First-principles data

When strontium hafnium oxide (space group R-3c) is calculated with DFT-r2SCAN, the energy of formation is -3.75 eV per atom. When SrHfO3 (monoclinic) is measured, the formation enthalpy is -1783.6 kJ/mol, or -3.6972 eV/atom (298 K).

We ran PBEsol+SOC on MgZrAuAg (space group F-43m) and found that its energy of formation is -0.44 eV per atom.

We ran r2SCAN+D3(BJ)-ATM on BaTaO3 (space group P4/mmm) and found that its energy of formation is -3.18 eV per atom.

We ran DFT-PBEsol on CdLa2SiO6 (space group R-3) and found that its energy of formation is -2.82 eV per atom.

When ZrHfGa6 (space group P4/mmm) is calculated with DFT (LDA), the energy of formation is -0.47 eV per atom.

When Li3GaI4 (space group I4/mmm) is calculated with DFT (LDA), the energy of formation is -1.26 eV per atom.

We ran DFT-PBEsol on ScHfP2 (space group R-3m) and found that its energy of formation is -1.48 eV per atom.

When In2GaAlSbAs2P (space group Cm) is calculated with vdW-DF, the energy of formation is -0.30 eV per atom.

When CsCP (space group R3m) is calculated with PBEsol+D3(BJ), the energy of formation is 0.67 eV per atom.

When BaPdSiGe2 (space group I4mm) is calculated with DFT-HSE06, the energy of formation is -0.58 eV per atom.

We ran r2SCAN+D3(BJ)-ATM on Mg2BeTe3 (space group Cc) and found that its energy of formation is -0.81 eV per atom.

When Sr6S5 (space group C2/m) is calculated with DFT (LDA) (remark: doubtful: it includes the strain energy of another functional's geometry), the energy of formation is -2.05 eV per atom.